First-principles data

| compound | space group | theory | magnetization M [μ_B/atom] |
|---|---|---|---|
| platinum ditelluride | P-3m1, No. 164 | vdW-DF3-opt2 | 0.00 |
| BaHgHf7O16 | R3 | r2SCAN0 | 0.00 |